First-principles data

BeCdSn2P4 in I-42m by HSE06 => net moment 0.00 μB/atom
Ba6SnSbN2 in P-6m2 by r2SCAN => net moment 0.09 μB/atom
Y2MnAl3 in R-3m by r2SCAN => net moment 0.59 μB/atom
ZnBe15Se8S8 in Fmm2 by r²SCANh => net moment 0.00 μB/atom
La5Sn4 in Pnma by r2SCAN (remark: the magnetic order is undecided) => net moment 0.09 μB/atom
Y2Ga3Ge in Pmm2 by r²SCAN+rVV10 => net moment 0.00 μB/atom
Ti5NbRh6 in Immm by r2SCAN => net moment 0.00 μB/atom
Ho4Ge5Si2 in P2/m by r2SCAN (remark: 4f moments left out) => net moment 0.00 μB/atom